DFT results

* La/InP(110) interface with an interlayer of 3 atomic layers of MgS: DFT (PBEsol) work of separation (WoS) 1.21 J/m^2
* niobium-doped WSe2 with a dopant concentration of 10^20.3 cm⁻³, grown at 1100 °C and anion share 0.8: r2SCAN log10 hole carrier concentration (cm-3) 20.30, acceptor ionization energy 0.0823 eV, thermodynamic supersaturation -0.465 eV
* PrFeSi3 (space group I4mm): r2SCAN meta-GGA mass density 5.61 g/cc, energy above the convex hull of competing phases 67 meV/atom, density of states at the Fermi energy 0.39 per eV per atom
* IrPS (space group P21/c): r2SCAN meta-GGA elastic shear modulus 141 GPa, Young's modulus of elasticity 343 GPa
* AcAs4KRh4(100) surface (space group No. 12), alternative slab cut: r2SCAN+rVV10 surface energy γ 0.9 J/m^2
* beta-Ge3N4(11-20) surface (space group No. 176): r2SCAN+rVV10 surface energy γ 1.8 J/m^2
* zinc-doped GaP with a dopant concentration of 10^17.24 cm⁻³, grown at 650 °C and anion share 0.5: r2SCAN log10 hole carrier concentration (cm-3) 17.20, thermodynamic supersaturation -0.907 eV
* SnO grown in a hydrogen ambient (10^−2.5 bar, 295 °C, anion share 1) with Na at a doping level of 10^18.85 cm⁻³ and given a post-growth anneal at 275 °C: r2SCAN (remark: hydrogen from H2 or its compound with the anion, whichever gives it the lower chemical potential; in holes, at the solubility limit) common logarithm of the doping limit per cubic centimetre 19.42
* WZr (space group No. 221): r2SCAN+rVV10 mass density 12.31 g/cc, atomization energy per atom 6.87 eV atom⁻¹, density of states at the Fermi energy 1.54 per eV per atom
* Tl2C2O4 (space group P21/c): r2SCAN+rVV10 magnetic moment 0.0 μ_B/atom
* KBaNiF7 (space group P21/m): r2SCAN+U cell volume per atom 15 Å^3/atom
* BMgNi3 (space group No. 221): r2SCAN meta-GGA largest atom-resolved magnetic moment 0.17 Bohr magnetons, saturation magnetic polarisation Js 0.11 T, magnitude of the spin polarisation P at the Fermi energy 5 %, E(lowest non-FM order) − E(FM) 2.4 meV per magnetic atom